1. PdSe6Br2 (P-1), holes: HSE06 + SOC Seebeck coefficient at 600 K and a carrier concentration of 1e+18 cm⁻³ 648 μV K⁻¹, Seebeck coefficient at 600 K and a carrier concentration of 1e+19 cm⁻³ 451 μV K⁻¹, Seebeck coefficient at 600 K and a carrier concentration of 1e+20 cm⁻³ 258 μV K⁻¹, Seebeck coefficient at 600 K and a carrier concentration of 1e+21 cm⁻³ 99 μV K⁻¹
2. cubic AlLiK$_{2}$F$_{6}$, free carriers (electrons): HSE06 + SOC Seebeck coefficient at 600 K and a carrier concentration of 1e+18 cm⁻³ -508 μV K⁻¹, Seebeck coefficient at 600 K and a carrier concentration of 1e+19 cm⁻³ -312 μV K⁻¹, Seebeck coefficient at 600 K and a carrier concentration of 1e+20 cm⁻³ -134 μV K⁻¹
3. strontium tetraborate (Pmn2$_{1}$, no. 31), valence-band holes: HSE06 + SOC Seebeck coefficient at 600 K and a carrier concentration of 1e+18 cm⁻³ 814 μV K⁻¹, Seebeck coefficient at 600 K and a carrier concentration of 1e+19 cm⁻³ 615 μV K⁻¹, Seebeck coefficient at 600 K and a carrier concentration of 1e+20 cm⁻³ 417 μV K⁻¹, Seebeck coefficient at 600 K and a carrier concentration of 1e+21 cm⁻³ 219 μV K⁻¹
4. RhLi$_{3}$H$_{4}$ (Cmcm, no. 63), free carriers (electrons): r2SCAN + SOC (remark: The undoped crystal's own electrons and holes change the coefficient by 10 μV/K or more up to 10¹⁹ per cm³ at 600 K and up to 10¹⁹ at 900 K, and the second set's often at heavier doping and lower temperature too. Those values hang on the gap, and on giving electrons and holes the same relaxation time. r2SCAN usually makes a gap too narrow. HSE06 gives these bands a gap of 1.00 eV) Seebeck coefficient at 600 K and a carrier concentration of 1e+18 cm⁻³ -250 μV K⁻¹, Seebeck coefficient at 600 K and a carrier concentration of 1e+19 cm⁻³ -364 μV K⁻¹, Seebeck coefficient at 600 K and a carrier concentration of 1e+20 cm⁻³ -198 μV K⁻¹, Seebeck coefficient at 600 K and a carrier concentration of 1e+21 cm⁻³ -80 μV K⁻¹
5. monoclinic germanium monophosphide, free carriers (electrons): HSE06 + SOC Seebeck coefficient at 600 K and a carrier concentration of 1e+18 cm⁻³ -634 μV K⁻¹, Seebeck coefficient at 600 K and a carrier concentration of 1e+19 cm⁻³ -438 μV K⁻¹, Seebeck coefficient at 600 K and a carrier concentration of 1e+20 cm⁻³ -254 μV K⁻¹, Seebeck coefficient at 600 K and a carrier concentration of 1e+21 cm⁻³ -112 μV K⁻¹
6. MoW$_{3}$S$_{8}$ (P$\bar{6}$m2, no. 187), free carriers (electrons): HSE06 + SOC Seebeck coefficient at 600 K and a carrier concentration of 1e+18 cm⁻³ -579 μV K⁻¹, Seebeck coefficient at 600 K and a carrier concentration of 1e+19 cm⁻³ -383 μV K⁻¹, Seebeck coefficient at 600 K and a carrier concentration of 1e+20 cm⁻³ -206 μV K⁻¹, Seebeck coefficient at 600 K and a carrier concentration of 1e+21 cm⁻³ -99 μV K⁻¹
7. Pt$_{2}$BaS$_{4}$ (P2$_{1}$/m, no. 11), valence-band holes: r2SCAN + SOC (remark: The undoped crystal's own electrons and holes change the coefficient by 10 μV/K or more up to 10¹⁸ per cm³ at 900 K, and the second set's often at heavier doping and lower temperature too. Those values hang on the gap, and on giving electrons and holes the same relaxation time. r2SCAN usually makes a gap too narrow. HSE06 gives these bands a gap of 2.12 eV) Seebeck coefficient at 600 K and a carrier concentration of 1e+18 cm⁻³ 745 μV K⁻¹, Seebeck coefficient at 600 K and a carrier concentration of 1e+19 cm⁻³ 546 μV K⁻¹, Seebeck coefficient at 600 K and a carrier concentration of 1e+20 cm⁻³ 348 μV K⁻¹, Seebeck coefficient at 600 K and a carrier concentration of 1e+21 cm⁻³ 152 μV K⁻¹
8. LaNb7O12 (P21/c), holes: r2SCAN + SOC (remark: The undoped crystal's own electrons and holes change the coefficient by 10 μV/K or more up to 10¹⁹ per cm³ at 600 K and up to 10²⁰ at 900 K, and the second set's often at heavier doping and lower temperature too. Those values hang on the gap, and on giving electrons and holes the same relaxation time. r2SCAN usually makes a gap too narrow. In the DFT code and without spin-orbit coupling, HSE06 gives these bands a gap of 1.21 eV) Seebeck coefficient at 600 K and a carrier concentration of 1e+18 cm⁻³ 251 μV K⁻¹, Seebeck coefficient at 600 K and a carrier concentration of 1e+19 cm⁻³ 452 μV K⁻¹, Seebeck coefficient at 600 K and a carrier concentration of 1e+20 cm⁻³ 271 μV K⁻¹, Seebeck coefficient at 600 K and a carrier concentration of 1e+21 cm⁻³ 79 μV K⁻¹
9. Ba$_{5}$Sb$_{3}$F (I4/mcm, no. 140), free carriers (electrons): HSE06 + SOC Seebeck coefficient at 600 K and a carrier concentration of 1e+18 cm⁻³ -574 μV K⁻¹, Seebeck coefficient at 600 K and a carrier concentration of 1e+19 cm⁻³ -380 μV K⁻¹, Seebeck coefficient at 600 K and a carrier concentration of 1e+20 cm⁻³ -208 μV K⁻¹, Seebeck coefficient at 600 K and a carrier concentration of 1e+21 cm⁻³ -63 μV K⁻¹
10. Ca2HfSnO6 (P21/c), holes: HSE06 + SOC Seebeck coefficient at 600 K and a carrier concentration of 1e+18 cm⁻³ 860 μV K⁻¹, Seebeck coefficient at 600 K and a carrier concentration of 1e+19 cm⁻³ 662 μV K⁻¹, Seebeck coefficient at 600 K and a carrier concentration of 1e+20 cm⁻³ 464 μV K⁻¹, Seebeck coefficient at 600 K and a carrier concentration of 1e+21 cm⁻³ 267 μV K⁻¹
11. Al$_{2}$Sr$_{3}$Ge$_{4}$ (C2/m, no. 12), free carriers (electrons): HSE06 + SOC Seebeck coefficient at 600 K and a carrier concentration of 1e+18 cm⁻³ -10 μV K⁻¹, Seebeck coefficient at 600 K and a carrier concentration of 1e+19 cm⁻³ -31 μV K⁻¹, Seebeck coefficient at 600 K and a carrier concentration of 1e+20 cm⁻³ -95 μV K⁻¹, Seebeck coefficient at 600 K and a carrier concentration of 1e+21 cm⁻³ -75 μV K⁻¹
12. C2H9NO6P2 (P-1), electrons: HSE06 + SOC Seebeck coefficient at 600 K and a carrier concentration of 1e+18 cm⁻³ -548 μV K⁻¹, Seebeck coefficient at 600 K and a carrier concentration of 1e+19 cm⁻³ -352 μV K⁻¹, Seebeck coefficient at 600 K and a carrier concentration of 1e+20 cm⁻³ -166 μV K⁻¹, Seebeck coefficient at 600 K and a carrier concentration of 1e+21 cm⁻³ -42 μV K⁻¹
13. B2 ScIr (Pm-3m), electrons: r2SCAN + SOC (remark: The undoped crystal's own electrons and holes change the coefficient by 10 μV/K or more up to 10²¹ per cm³ at 300 K, up to 10²¹ at 600 K and up to 10²¹ at 900 K, and the second set's often at heavier doping and lower temperature too. Those values, of which some even have their sign reversed, hang on the overlap, and on giving electrons and holes the same relaxation time. HSE06 gives these bands no gap) Seebeck coefficient at 600 K and a carrier concentration of 1e+18 cm⁻³ 0 μV K⁻¹, Seebeck coefficient at 600 K and a carrier concentration of 1e+19 cm⁻³ 0 μV K⁻¹, Seebeck coefficient at 600 K and a carrier concentration of 1e+20 cm⁻³ -3 μV K⁻¹, Seebeck coefficient at 600 K and a carrier concentration of 1e+21 cm⁻³ -44 μV K⁻¹
14. TeSe$_{2}$ (R$\bar{3}$m, no. 166), valence-band holes: HSE06 + SOC Seebeck coefficient at 600 K and a carrier concentration of 1e+18 cm⁻³ -49 μV K⁻¹, Seebeck coefficient at 600 K and a carrier concentration of 1e+19 cm⁻³ 357 μV K⁻¹, Seebeck coefficient at 600 K and a carrier concentration of 1e+20 cm⁻³ 297 μV K⁻¹, Seebeck coefficient at 600 K and a carrier concentration of 1e+21 cm⁻³ 128 μV K⁻¹
15. BaLiAs (P$\bar{6}$m2, no. 187), free carriers (electrons): HSE06 + SOC Seebeck coefficient at 600 K and a carrier concentration of 1e+18 cm⁻³ -438 μV K⁻¹, Seebeck coefficient at 600 K and a carrier concentration of 1e+19 cm⁻³ -250 μV K⁻¹, Seebeck coefficient at 600 K and a carrier concentration of 1e+20 cm⁻³ -133 μV K⁻¹, Seebeck coefficient at 600 K and a carrier concentration of 1e+21 cm⁻³ -132 μV K⁻¹
16. GaInAg$_{2}$Te$_{4}$ (I$\bar{4}$, no. 82), free carriers (electrons): HSE06 + SOC Seebeck coefficient at 600 K and a carrier concentration of 1e+18 cm⁻³ -285 μV K⁻¹, Seebeck coefficient at 600 K and a carrier concentration of 1e+19 cm⁻³ -120 μV K⁻¹, Seebeck coefficient at 600 K and a carrier concentration of 1e+20 cm⁻³ -54 μV K⁻¹